Calculated properties

SiO<sub>2</sub> (amorphous, densified), one CH4 molecule, saddle-point configuration at one amorphous cell's Si9O9 ring bottleneck, nearest atom 2.17 Å from the center in the gas-free matrix, minimum penetrant–matrix distance H–O 2.05 Å by r2SCAN+rVV10 (remark: the glass is a bond-switching model) => 7th highest guest harmonic frequency in the frozen-host approximation 1400 cm-1, 8th highest guest harmonic frequency in the frozen-host approximation 1370 cm-1, 9th highest guest harmonic frequency in the frozen-host approximation 1310 cm-1, 10th highest guest harmonic frequency in the frozen-host approximation 680 cm-1, 11th highest guest harmonic frequency in the frozen-host approximation 550 cm-1, 12th highest guest harmonic frequency in the frozen-host approximation 500 cm-1